DFT results

With PBEsol ΔSCF on r2SCAN+rVV10 geometries, we obtain for a surface Zn atom (bonded to 3 O, and to N of the adsorbate; 1.1 Å below the adsorbate-free surface's top heavy atom) beside the adsorbed product of the step O-H* + Ga(NMe2)3 → O-Ga(NMe2)2* + HNMe2 on hydroxylated wurtzite ZnO(0001) surface with 5.6 OH per nm² in bridge sites (coverage = 0.92/nm2) (remark: its lab check passed, but had no case like this; the slab has an unscreened polarization field; the slab's own field lowers the top's lines by roughly 0.2 eV against the substrate's; the product may have lower forms; less sure, as electrons probably drifted into a level that the hole pulls down) a ΔBE(Zn 2p3/2) vs. the substrate peak of 0.19 eV. Calculations on a surface Zn atom (bonded to 4 O; 2.6 Å below the adsorbate-free surface's top heavy atom) beside the adsorbed product of the step O-Si(OEt)3* + H2O → O-Si(OH)(OEt)2* + EtOH (earlier: Si(OEt)4 binds at O-H and loses OEt as EtOH) on amorphous InGaZnO4 with 6.9 OH per nm² (coverage 0.86 per nm²) with HSE06 ΔSCF on r2SCAN+rVV10 geometries (remark: its lab check passed, but had no case like this; one small patch, and a learned potential made the glass; the surface is metastable, as it has a lower form; the product may have lower forms) yield a ΔBE(Zn 2p3/2) vs. the substrate peak of 0.09 eV. Calculations on a Zn atom (in C2H5Zn; bonded to C, and to 2 O of the surface) of the adsorbed product of the step O-H* + ZnEt2 → O-ZnEt* + C2H6 on amorphous Al2O3 with 7.2 OH groups/nm² (coverage = 0.90/nm2) with r2SCAN ΔSCF on r2SCAN+rVV10 geometries (remark: not checked against measurements; one small patch, and a learned potential made the glass; the surface is metastable, as it has a lower form; the product may have lower forms) yield a Zn 2p3/2 binding energy shift with respect to the Zn atom bonded to 2 C in ZnEt2 vapour of -0.74 eV, an initial-state part of the Zn 2p3/2 shift (relative to Zn bonded to 2 C in gaseous ZnEt2) of -0.16 eV and a final-state (screening) part of the Zn 2p3/2 shift (relative to Zn bonded to 2 C in gaseous ZnEt2) of -0.58 eV. Calculations on a Zn atom (in C2H5Zn; bonded to C, and to 2 O of the surface) of reacted ZnEt2 (split into C2H6OZn (with OH from the slab, on O) and C2H5 (on Ge)) on Ge(100)-2×1 surface saturated with H–Ge–Ge–OH dimers, all oriented the same way within a row (coverage = 0.78/nm2) with HSE06 ΔSCF on r2SCAN+rVV10 geometries (remark: not checked against measurements; other products may be lower) yield a Zn 2p3/2 binding energy shift with respect to the Zn atom bonded to 2 C in ZnEt2 vapour of -1.89 eV.